1. RbSb(PO4)2 (space group P-3): r2SCAN 3p orbital population per P atom (occupied states) 1.1, mean energy of the filled phosphorus 3p states measured from the valence band edge -5.09 eV, 2p orbital population per O atom (occupied states) 5.0, mean energy of the filled oxygen 2p states measured from the valence band edge -2.79 eV